Q³ α-cristobalite SiO2(101) surface (4.9 SiOH nm⁻²), band of the Si-O stretch of O bonded to Si and Zr (one mode per cell) at the reacting site before the step Zr-O-H* + HfCl4 → Zr-O-HfCl3* + HCl (earlier: ZrCl4 binds at O-H and loses Cl as HCl, then H2O replaces the grafted group's Cl with OH, releasing HCl (three times)), cell area 1.6 nm² / rev-vdW-DF2 (remark: such values missed their lab check in r2SCAN+rVV10) / harmonic wavenumber: 1010 cm-1